{"formula": "hexagonal WMnB", "sg": "P-62m, No. 189", "xc": "PBE", "mean atomic volume [Å³/atom]": 10.6}
{"formula": "monoclinic Co2(AsO4)Cl", "sg": "P21/m, No. 11", "xc": "PBE", "total magnetic moment per atom [Bohr magnetons per atom]": 0.00}